Simulation summary

Calculations on orthorhombic Cd2Mg2SSe3 (Amm2) with DFT (PBEsol) yield a formation enthalpy of -0.92 eV/atom.
Calculations on orthorhombic CdSiPBi (I212121) (+2.4% [010] uniaxial strain) with DFT-LDA yield an energy difference ΔE with respect to the unstrained lattice of 2.378 meV atom⁻¹ and a σ (uniaxial, tension positive) of 1.254 GPa.
With r2SCAN+SOC, we obtain for Li2BaCaP2 (P-3m1) a mean atomic volume of 22.1 A^3/atom.
Calculations on cubic GeSi2N4 (Fd-3m) (2.5 GPa) with DFT (r2SCAN) yield a wavenumber of the lowest-lying optical phonon at the Brillouin zone centre (negative if imaginary) of 267.8 cm⁻¹, a Tr(κL)/3 at 300 K of 94.61 W/m-K and a Tr(κL)/3 at 300 K with zero isotopic mass variance of 104.9 W/m-K.